Calculated properties

Q: What does GGA-PBEsol give for Au$_{2}$AgIn [I4/mmm]?
A: The formation energy is -0.1 eV/atom.

Task: estimate the GGA-PBEsol result for TiGaH$_{6}$ [R$\bar{3}$m].
Answer: formation energy 0.1 eV/atom

Q: What does GGA-PBEsol give for Ba3Zr2O7 [I4/mmm]?
A: The formation energy is -3.3 eV/atom.

Task: estimate the r2SCAN meta-GGA result for Ba$_{4}$IrSe$_{6}$ [R$\bar{3}$c].
Answer: formation energy -1.7 eV/atom

Task: estimate the r2SCAN meta-GGA result for InSbS2 [C2/m].
Answer: formation energy -0.5 eV/atom

Q: What does DFT-LDA give for MgHgSn$_{2}$P$_{4}$ [I$\bar{4}$] (remark: doubtful: it includes the strain energy of another functional's geometry)?
A: The formation energy is -0.2 eV/atom.

Q: What does AM05 give for Ca$_{2}$MgPt$_{4}$Ge$_{3}$ [P$\bar{4}$m2] (remark: doubtful: it includes the strain energy of another functional's geometry)?
A: The formation energy is -0.8 eV/atom.

Q: What does HSE06 hybrid DFT give for TiZrW$_{2}$C$_{4}$ [P2/m]?
A: The formation energy is -0.5 eV/atom.

Task: estimate the HSE06 hybrid DFT result for TaW$_{2}$ [Fd$\bar{3}$m] (remark: doubtful: it includes the strain energy of another functional's geometry).
Answer: formation energy 0.1 eV/atom

Task: estimate the r2SCAN meta-GGA result for V4NbCN4 [R3m].
Answer: formation energy -1.0 eV/atom

Q: What does HSE06 hybrid DFT give for Mn2Co4SiGe [P4/mmm] (remark: doubtful: it includes the strain energy of another functional's geometry)?
A: The formation energy is -0.3 eV/atom.

Q: What does r²SCAN+rVV10 give for LaPdCuZn [R3m]?
A: The formation energy is -0.5 eV/atom.